PET-MAD-S 1.6 (machine-learned potential) predicts that neutral rhodium on the gallium site (site 1 of 3) in HfRh4Ga3 (P4/mmm) (32-atom cell, from the pure elements) has a defect formation energy of 1.9 eV.
HSE06 gives a neutral yttrium-site vacancy in La3Y3ScSe8 (R-3m) (30-atom cell, from the pure elements) (remark: doubtful: it includes the strain energy of another functional's geometry) a defect formation energy of 1.7 eV.
SevenNet-0 (machine-learned potential) gives a neutral oxygen-site vacancy (site 3 of 4) in KSO4 (P-1) (24-atom cell, from the pure elements) (remark: doubtful: it relaxed to a cell whose proportions differ from the given one's by over 8%) a defect formation energy of 2.2 eV.
SG4 predicts that the neutral aluminum self-interstitial in ordered In0.875Al0.125As0.375Sb0.625 (P3m1) (48-atom cell, from the pure elements) (remark: doubtful) has a defect formation energy of 1.3 eV.
PET-OMat-S (machine-learned potential) gives a neutral titanium-site vacancy in Ti2Mn4Al3 (P-3m1) (36-atom cell, from the pure elements) a defect formation energy of 2.8 eV.
WC gives a neutral O vacancy (next to 1 Ge and 2 Si) in SiGeO4 (Cmmm) (24-atom cell, from the pure elements) (remark: doubtful: it includes the strain energy of another functional's geometry) a defect formation energy of 4.7 eV.
HSE06 predicts that a neutral Sb vacancy (site 2 of 4) in Al3PSb2 (P3m1) (36-atom cell, from the pure elements) (remark: doubtful: it includes the strain energy of another functional's geometry) has a defect formation energy of 3.7 eV.
PBEsol gives a neutral aluminum-site vacancy in CrFe2Al (P4/mmm) (32-atom cell, from the pure elements) a defect formation energy of 2.9 eV.
PBEsol predicts that a neutral nickel-site vacancy (next to 3 Ir and 9 Ni) in IrNi5 (P-62m) (36-atom cell, Ir-rich) has a defect formation energy of 1.7 eV.
PBEsol predicts that a neutral Al vacancy in Hf3RhCo2Al3 (P31m) (27-atom cell, from the pure elements) has a defect formation energy of 2.5 eV.
r2SCAN gives the neutral zirconium self-interstitial in K3ZrNb2O9 (P-3m1) (30-atom cell, from the pure elements) a defect formation energy of -3.3 eV.
r2SCAN predicts that a neutral aluminum-site vacancy in SrMg6Al2 (P4/mmm) (72-atom cell, from the pure elements) has a defect formation energy of 0.7 eV.